First-principles data

Crystal	Space group	System	Functional	Remark	Net moment [μB/atom]
NiCrF6	#148	-	MS-B86bl	not the ground state	0.50
K2MnCl4Br2	I4/mmm	+2.4% biaxial strain in the (001) plane, other dimensions held	DD-r2SCANH	-	0.33
PtNi2Ga	#123	-	TM	-	0.21
Sr2MnO2Cl2	#139	+0.8% [001] uniaxial strain	r2SCAN+rVV10	-	0.71